{"compound": "intermetallic CuAl₂", "space_group": "I4/mcm, no. 140", "system": "free-standing 4.8 nm thick (110) film, [11̄1̄] transport at 300 K, 45-atomic-layer slab with two Al-terminated surfaces, each cleaved 1.35 Å above the underlying Al layer", "method": "PBEsol on rescaled r2SCAN geometries", "remark": "not checked against measurements", "conductance per unit width in the ballistic limit [G₀/nm]": 49.0, "ballistic conductance normalised to cross-sectional area [×10¹⁵ S/m²]": 0.788, "conductance per unit cross section relative to bulk in the ballistic limit": 0.801, "fraction of bulk conductivity at the same constant scattering time": 0.651}
{"compound": "Nb3Al", "space_group": "Pm-3n", "system": "free-standing 0.64 nm thick (110) film, 7 atomic layers, both faces Nb-terminated and cut 0.92 Å above the next Al layer, 300 K, current along [1-10]", "method": "DFT-r2SCAN", "remark": "not checked against measurements", "conductance per unit width in the ballistic limit [G₀/nm]": 4.05, "ballistic conductance normalised to cross-sectional area [×10¹⁵ S/m²]": 0.488, "conductance per unit cross section relative to bulk in the ballistic limit": 0.487, "fraction of bulk conductivity at the same constant scattering time": 0.527}
{"compound": "TaN (tantalum nitride)", "space_group": "Fm3̄m, no. 225", "system": "free-standing 3.08 nm thick (100) film, 14 atomic layers thick, [011] transport direction, T = 300 K", "method": "PBEsol on rescaled r2SCAN geometries", "remark": "not checked against measurements; partly reconstructed from the ideal cut", "ballistic conductance per unit width at E − EF = -0.2 eV [G₀/nm]": 56.8, "ballistic conductance per unit width at E − EF = -0.1 eV [G₀/nm]": 58.8, "ballistic conductance per unit width at E − EF = +0.1 eV [G₀/nm]": 60.1, "ballistic conductance per unit width at E − EF = +0.2 eV [G₀/nm]": 60.0}
{"compound": "intermetallic ScAl", "space_group": "Pm3̄m, no. 221", "system": "free-standing 0.84 nm thick (100) film, 5-atomic-layer slab, Al termination on both surfaces, 300 K, current ∥ [010]", "method": "PBEsol on rescaled r2SCAN geometries", "remark": "not checked against measurements", "conductance per unit width in the ballistic limit [G₀/nm]": 4.86, "ballistic conductance normalised to cross-sectional area [×10¹⁵ S/m²]": 0.450, "conductance per unit cross section relative to bulk in the ballistic limit": 1.21, "fraction of bulk conductivity at the same constant scattering time": 1.29}
{"compound": "intermetallic Al₃Zr", "space_group": "I4/mmm, no. 139", "system": "free-standing 2.8 nm thick (001) film, 19-atomic-layer D023 slab, both terminations Al, each cut 2.14 Å above the adjacent Al/Zr layer below it, 300 K, in-plane current along [110]", "method": "PBEsol + non-self-consistent spin-orbit coupling on rescaled r2SCAN geometries", "remark": "not checked against measurements", "ballistic conductance per unit width at E − EF = -0.2 eV [G₀/nm]": 14.7, "ballistic conductance per unit width at E − EF = -0.1 eV [G₀/nm]": 15.5, "ballistic conductance per unit width at E − EF = +0.1 eV [G₀/nm]": 17.2, "ballistic conductance per unit width at E − EF = +0.2 eV [G₀/nm]": 18.3}
{"compound": "Pd2Al3", "space_group": "P-3m1", "system": "free-standing 1.17 nm thick (10-10) film, 10 atomic layers, both faces Al-terminated, 300 K, current along [0001]", "method": "DFT-r2SCAN", "remark": "not checked against measurements", "conductance per unit width in the ballistic limit [G₀/nm]": 4.98, "ballistic conductance normalised to cross-sectional area [×10¹⁵ S/m²]": 0.330, "conductance per unit cross section relative to bulk in the ballistic limit": 0.759, "fraction of bulk conductivity at the same constant scattering time": 0.610}
{"compound": "W2N", "space_group": "I41/amd", "system": "free-standing 0.43 nm thick (100) film, 2 atomic layers, 300 K, current along [010]", "method": "DFT-r2SCAN", "remark": "not checked against measurements", "conductance per unit width in the ballistic limit [G₀/nm]": 6.21, "ballistic conductance normalised to cross-sectional area [×10¹⁵ S/m²]": 1.12, "conductance per unit cross section relative to bulk in the ballistic limit": 1.27, "fraction of bulk conductivity at the same constant scattering time": 1.22}
{"compound": "intermetallic Al₃Hf", "space_group": "I4/mmm, no. 139", "system": "free-standing 1.99 nm thick (001) film, D022-ordered, 9-monolayer slab, Al termination at both surfaces, T = 300 K, current parallel to [110]", "method": "DFT-r2SCAN", "remark": "not checked against measurements", "ballistic conductance per unit width at E − EF = -0.2 eV [G₀/nm]": 9.36, "ballistic conductance per unit width at E − EF = -0.1 eV [G₀/nm]": 9.39, "ballistic conductance per unit width at E − EF = +0.1 eV [G₀/nm]": 9.64, "ballistic conductance per unit width at E − EF = +0.2 eV [G₀/nm]": 9.83}